Computed values

1L InS (GaSe type) on polar 1L In2S3 (α-In2Se3 type), 1×1 on 1×1 cells, the polar layer strained to fit, the polar layer's dipole towards GaSe-type InS, which lies on its fourfold side / rev-vdW-DF2 (remark: not checked against measurements) / vacuum-aligned VBM (upper-side vacuum): -5.756 eV / CBM vs. vacuum (top surface): -4.966 eV
6-layer stack of MoS2 in AbA BcB CaC AbA CaC AbA stacking, sites lettered from the bottom, anions in capitals / optB86b-vdW (remark: not checked against measurements) / vacuum-aligned VBM (upper-side vacuum): -5.527 eV / CBM vs. vacuum (top surface): -4.603 eV
monolayer of SnS-type Si2SSe whose upper sublayer holds Si and S and whose lower sublayer holds Si and Se, relaxed from a polar start / LDA (remark: not checked against measurements; another form is lower than the polar one) / vacuum-aligned VBM (upper-side vacuum): -4.290 eV / CBM vs. vacuum (top surface): -3.928 eV
monolayer GaSe-type InS on a polar monolayer of α-In2Se3-type Ga2Se3, 1×1 on 1×1 cells, the polar layer strained to fit, the polar layer's dipole away from GaSe-type InS, which lies on its sixfold side / HSE06 on r2SCAN+rVV10 geometries (remark: not checked against measurements) / valence band edge Ev relative to the upper vacuum level (at fractional position 0.25 along the line from Γ to K): -6.714 eV / layer 1 contribution to the VBM (layers counted from the bottom): 39 % / layer 2 contribution to the VBM (layers counted from the bottom): 61 % / conduction band minimum at Γ relative to the top vacuum level: -5.045 eV / contribution of layer 1 from the bottom to the conduction band minimum: 94 % / contribution of layer 2 from the bottom to the conduction band minimum: 6 %
bilayer of H-WSTe (S-W-Te from the bottom) on H-WSTe (Te-W-S from the bottom) in AbA CbC stacking, sites lettered from the bottom, anions in capitals / LDA (remark: not checked against measurements) / vacuum-aligned VBM (upper-side vacuum): -3.623 eV / CBM vs. vacuum (top surface): -3.407 eV
single ZrSe2 sheet placed on a single polar sheet of CuBiP2Se6, √3×√3 on 1×1 cells, rotated by 30°, the polar layer strained to fit, the polar layer's dipole towards ZrSe2, which lies on its side with the Cu / rev-vdW-DF2 (remark: not checked against measurements) / vacuum-aligned VBM (upper-side vacuum): -5.746 eV / CBM vs. vacuum (top surface): -5.354 eV
a bilayer of SnSSe (Se-Sn-S from the bottom) on HfSe2 in AbC BaC stacking, sites lettered from the bottom, anions in capitals, strained to a common lattice / LDA (remark: not checked against measurements) / vacuum-aligned VBM (upper-side vacuum): -5.962 eV / CBM vs. vacuum (top surface): -5.749 eV
a bilayer of PtSSe (Se-Pt-S from the bottom) on H-MoTe2 in AbA BcA stacking, sites lettered from the bottom, anions in capitals, strained to a common lattice / HSE06 on r2SCAN+rVV10 geometries (remark: not checked against measurements) / VB edge position at K relative to E_vac on the upper side: -6.194 eV / layer 1 contribution to the VBM (layers counted from the bottom): 100 % / layer 2 contribution to the VBM (layers counted from the bottom): 0.00 % / conduction band minimum at K relative to the top vacuum level: -4.774 eV / contribution of layer 1 from the bottom to the conduction band minimum: 100 % / contribution of layer 2 from the bottom to the conduction band minimum: 0.00 %
single-layer NbOF2 with the NbOI2-type structure, relaxed from a polar start / r2SCAN (remark: not checked against measurements; another form is lower than the polar one) / vacuum-aligned VBM (upper-side vacuum): -6.313 eV / CBM vs. vacuum (top surface): -5.769 eV
H-phase MoTe2 monolayer supported on a polar CuGaP2Se6 monolayer, √3×√3 on 1×1 cells, rotated by 30°, the polar layer strained to fit, the polar layer's dipole away from H-MoTe2, which lies on its side without the Cu / rev-vdW-DF2 with spin-orbit coupling (remark: not checked against measurements; the polarity is only the starting one, as the polar layer doesn't keep both) / E_VBM − E_vac,above at Γ in the folded supercell BZ: -4.975 eV / layer 1 contribution to the VBM (layers counted from the bottom): 1 % / layer 2 contribution to the VBM (layers counted from the bottom): 99 % / conduction band minimum relative to the vacuum above (at K in the supercell's folded zone): -4.408 eV / contribution of layer 1 from the bottom to the conduction band minimum: 95 % / contribution of layer 2 from the bottom to the conduction band minimum: 5 %
monolayer of NbOI2-type TaOBrI (Br and I on alternate bridges, with the metals paired across Br), relaxed from a polar start / r2SCAN (remark: not checked against measurements; it has no polar well) / vacuum-aligned VBM (upper-side vacuum): -5.547 eV / CBM vs. vacuum (top surface): -4.412 eV
WSe2, 6 layers, AbA CaC AbA BcB AbA BcB stacking, sites lettered from the bottom, anions in capitals / rev-vdW-DF2 (remark: not checked against measurements) / vacuum-aligned VBM (upper-side vacuum): -5.113 eV / CBM vs. vacuum (top surface): -4.088 eV